First-principles data

- zinc-blende GaAs (F-43m), O on As's site next to S on As's site, charge +1, spin 1/2, about Cs symmetry, nucleus: As with 4 Ga at 2.44 to 2.48 Å, 2.48 Å from the atom with the most spin, mean of 2 alike: HSE (remark: this charge is never the stable one) quadrupole coupling eQVzz/h of ⁷⁵As 28.8 MHz, field-gradient asymmetry η 0.51, net spin on the atom (in its Voronoi cell) 0.087 electrons, net s spin on the atom (in its PAW sphere) 0.006 electrons, net p spin on the atom (in its PAW sphere) 0.041 electrons, net d spin on the atom (in its PAW sphere) 0.001 electrons
- silicon (100) surface in the 2×1 reconstruction with one fluorine atom at each end of every dimer, etch step (*Si)2SiF2 + Cl2(g) → (*Si)SiClF2 + *SiCl (Cl2 breaking the Si-Si back bond; once the site has reacted with 1 F2), 1.18 nm² surface cell: HSE06-D3(BJ)//r²SCAN+rVV10 with a ωB97M-V cluster correction (remark: r2SCAN+rVV10 missed its lab check on barriers; a lower path may exist; for an etchant aimed at that atom, though a free one may go elsewhere; the molecule's second half may instead land elsewhere or escape) reverse barrier 3.75 eV
- Ge(001)-(2×1):H, reaction GeH2(g) + H* → GeH3* (insertion in a surface bond) at a surface Sn atom next to Ge, 2.56 nm² surface cell: r²SCAN+rVV10 (remark: not checked against measurements; no saddle was found; the barrier from the intact adsorbed state is unknown) activation barrier (from the start of the path) 0.00 eV
- bixbyite indium(III) oxide (Ia-3), Al–Mo complex (Al_{In}–Mo_{In}), charge +1, spin 1, on the In site with 6 O at a mean 2.18 Å and the In site with 6 O at a mean 2.19 Å, about C1 symmetry, nucleus: Al with 6 O at 1.94 to 2.15 Å, part of the defect, 3.3 Å from the atom with the most spin: DD-PBE0 on HSE06 geometries (remark: the isotropic part lacks core polarization) isotropic ²⁷Al hyperfine coupling a 12.0 MHz, axial ²⁷Al hyperfine coupling b (A∥ = a + 2b) 0.81 MHz
- Ru(10-10) with 6.5×10¹⁴ Cl/cm² on its terrace, etch step *RuO3 + *Cl → RuO3Cl(g) (the Ru is an adatom, and takes Cl from the terrace), 0.92 nm² surface cell: RPBE//r²SCAN+rVV10 (remark: not checked against measurements; a higher saddle may lie on the way; its electronic state is in doubt; r2SCAN+rVV10's magnetism here may be an artefact) activation barrier 0.53 eV, reverse barrier (from the adsorbed products) 0.84 eV
- AlAs8Ga7 (F-43m), interstitial Ti atom, ordered alloy: r²SCAN with HSE06 band edges (remark: a lower state may be missing; spin-orbit coupling matters here, and is left out; less sure for a partly filled d or f shell) transition level above valence band (+2/+1) 0.49 eV, transition level below conduction band (+2/+1) 1.00 eV
- (100)-cut slab of B1-GaN (Fm-3m) with 8 cationic layers and vacuum on both sides, 2×2 lateral supercell (A = 36 Å²), top and bottom surfaces each carrying 3 H2O: LDA on r²SCAN+rVV10 geometries (remark: the same calculation in r2SCAN+rVV10 missed its lab check; it may have no barrier to the lower form; only metastable) surface energy (mean of both faces, relative to the crystal and free H2O at 0 K) -1.43 J/m2, energy change from the bare film (per H2O taken up, negative if favorable) -1.988 eV
- isolated Ta adatom on strained Cu(111) (in-plane εxx = εyy = −1.5%): GGA-PBEsol (remark: the same calculation in r2SCAN+rVV10 missed its lab check on metal adatoms) adsorption energy from the free atom (negative if bound) -4.558 eV
- SiH2I2* → SiHI2* + H* step on PtSi(011) with Si termination, axes b < a < c, and 5.1 F per nm² preadsorbed, surface cell area 1.58 nm²: rev-vdW-DF2 (remark: this method missed its lab check on clean surfaces' barriers; it binds differently on the clean surface) energy of the transition state less that on the clean surface, both relative to the gas 0.25 eV
- silicon carbide (P63mc), substitutional Cr on the Si site at the Si-core 30° Shockley partial in the basal plane, 4H polytype, Burgers vector 1/3⟨1-100⟩, line along ⟨11-20⟩, glide plane (0001), core structure: glide set, with its core atoms paired along the line, one defect per 12.3 Å of line: r²SCAN distance from Cr to its nearest atom (in the bulk, charge 0) 1.95 Å, Löwdin charge of Cr (in the bulk, charge 0) 1.12 e, Hirshfeld moment of Cr (in the bulk, charge 0) 1.94 μB, relaxation volume (in the bulk, charge 0) 3.0 Å³
- a parallel bilayer of H-WTe2 on GaS in AbbA CaC stacking, sites lettered from the bottom, anions in capitals, strained to a common lattice: rev-vdW-DF2 (remark: not checked against measurements; sensitive to the choice of valence shells) energy relative to AbbA BcB stacking -14.8 meV per unit cell, interlayer spacing between the facing atomic planes 3.273 Å
- diffusion of the pair of substitutional Nb and a vacancy on Al sites along the Σ5 (210)[001] symmetric tilt grain boundary in L12 Al3Sc: GGA-PBEsol (remark: not checked against measurements) segregation energy from the same defect in bulk Al3Sc (negative if bound) -1.25 eV
- wurtzite GaN with Be on 8.33% of the cation sites and Zr on 8.33% of the cation sites, stress-free, one quasi-random Ga40Be4Zr4N48 cell, lowest unconstrained path found for polarization reversal in 48 formula units: HSE06 on r²SCAN+rVV10 geometries calculated band gap (at the transition state) 3.02 eV
- N_O at the (011) twin boundary in monoclinic HfO2, q = -1, 1 solute atom per 1.13 nm²: HSE (remark: not checked against measurements; no finite-size charge correction; the two grains differ in potential) segregation energy from a substitutional site in bulk HfO2 (negative if bound) (most stable site) -0.56 eV
- aqueous cleavage of the Ge-O bond of GeH2(GeH3)-OH (a cluster model of germanium) by acid hydrolysis with H3O⁺, 3 extra explicit H2O, [etchant] = 1 M, associative pathway: B3LYP-D4/C-PCM (remark: this method missed its lab check; rough, as its top isn't a saddle) Gibbs energy rise at 25 °C (between the two points that set ωB97M-V's barrier) 26.6 kJ/mol
- amorphous gallium-zinc oxide (5:1 Ga:Zn), Ga atom (bonded to 4 O; to 5 O without the defect; 2.13 Å from the defect) at an O vacancy with one H 2.4 Å away (charge -1; as H on metal; the missing O was bonded to 2 Ga and 1 Zn; the metals nearest to the vacant site are Ga at 1.5 Å, Zn at 1.7 Å, Ga at 2.1 Å, Ga at 2.6 Å and Ga at 2.9 Å): HSE06 on r²SCAN geometries (remark: such values missed their lab check; a learned potential made the glass; metals trap two of the electrons) quadrupole coupling C_Q of ⁷¹Ga -25.7 MHz